MACE-MPA-0 (machine-learned potential) gives MgBe3Ge4P8 (C2) a ΔH_mix relative to MgGeP2 (I-42d) and BeGeP2 (I-42d) of 36.28 meV/atom.